| formula | space group | theory | volume [Å³ per atom] |
|---|---|---|---|
| PtMo₂Nb | P4/mmm | TM | 15.9 |
| MgCs₂I₂Cl₂ | I4/mmm | HSE | 38.0 |